Calculated properties

Calculations on MoOCl4(a) → MoOCl3(a) + Cl(a) on the Mo(110) surface with a preadsorbed silicon density of 10.7 atoms/nm² (A = 1.12 nm²) with rev-vdW-DF2 (remark: this method missed its lab check on clean surfaces' barriers; the clean surface's value is doubtful) yield an energy of the transition state less that on the clean surface, both relative to the gas of 3.79 eV.

With optB88-vdW//rev-vdW-DF2, we obtain for the reaction RuCp2* → Ru(cyclo[CCHCHCHCH])(Cp)* + H* on Ru(0001) precovered with 1.3 (Cp) per nm² (A = 1.59 nm²) (remark: the same calculation in rev-vdW-DF2 missed its lab check on clean surfaces' barriers; it binds differently on the clean surface) an energy of the transition state less that on the clean surface, both relative to the gas of 0.21 eV.